Crystal	System	Theory	Remark	Isotropic average of the static dielectric tensor	out-of-plane static κ	Static dielectric constant ε<sub>0</sub> in the a direction	b-axis static dielectric constant	Static dielectric tensor component ε<sub>cc</sub>
rutile TiO2	(111) film strained 25% of the way to the lattice of RhO2, space group C2/m, the ideal rutile cell's axes a ≤ b, single domain at 0 K and fixed strain	r²SCAN+rVV10 with PBEsol's Born charges and ε∞	this method missed its lab check; its symmetry isn't settled; undoped rutile TiO2 comes out much too soft	297	352	243	243	405